DFT results

Within r2SCAN, Li substituting for Fe in FeSi2 [P4/mmm] (1 in 8) is found to have a substitution energy of 1.24 eV.
Within HSE06, Ga-site In in GaZn2 [I4/mmm] (1/9 substitution) is found to have a substitution energy of 0.23 eV.
Within PBEsol, Mn-site Sr in cubic perovskite MnCsCl3 (1/8 substitution) is found to have a substitution energy of -3.86 eV.
Within MACE-MPA-0+D3(BJ) (machine-learned potential), Sr substituting for Pb in beta-PbO2 [P42/mnm] (1 in 8) is found to have a substitution energy of -0.99 eV.
Within mBEEF, Te-site P (site 3 of 4) in Cd4MgSeTe4 [Cm] (1/12 substitution) (remark: doubtful: it includes the strain energy of another functional's geometry) is found to have a substitution energy of 2.08 eV.
S-site As (site 2 of 2) in Tl3BS3 [P21/m] (1/12 substitution) was studied in PET-OMat-S (machine-learned potential) (remark: doubtful: it includes the strain energy of another functional's geometry), where its substitution energy equals 1.96 eV.
Within HSE06, Pt-site Ni (site 1 of 2) in Al16Pt7Ti6 [Fm-3m] (1/7 substitution) is found to have a substitution energy of 1.35 eV.
C-site B (next to 3 Hf and 3 V) in VHf2C3 [P-3m1] (1/12 substitution) was studied in LAK (remark: doubtful: it includes the strain energy of another functional's geometry), where its substitution energy equals 0.55 eV.
Within r2SCAN, Y-site Ir in YB6 [Pm-3m] (1/4 substitution) is found to have a substitution energy of 5.30 eV.
Within OFR2, Ag-site Ta in AlAgO2 [Pna21] (1/8 substitution) (remark: doubtful: it includes the strain energy of another functional's geometry) is found to have a substitution energy of 0.53 eV.
Within PBEsol, Cu-site Cd (site 2 of 4) in GaIn2Cu3Se6 [C2] (1/6 substitution) is found to have a substitution energy of 0.32 eV.
Within r²SCAN+SOC, Bi-site Ag in BiNbTi6 [Amm2] (1/4 substitution) (remark: doubtful: it includes the strain energy of another functional's geometry) is found to have a substitution energy of 0.86 eV.
Within PBEsol, Ti-site La in SnTi3 [Pm-3m] (1/24 substitution) is found to have a substitution energy of 1.06 eV.
Within r²SCAN+rVV10, K substituting for Sc in wolframite-type ScNbO4 [P2/c] (1 in 8) is found to have a substitution energy of 10.26 eV.
Within MS1, N-site Se in Ba3NF3 [P21/m] (1/4 substitution) (remark: doubtful: it includes the strain energy of another functional's geometry) is found to have a substitution energy of -1.72 eV.
Within r2SCAN, Au substituting for In in In [I4/mmm] (1 in 32) is found to have a substitution energy of -0.05 eV.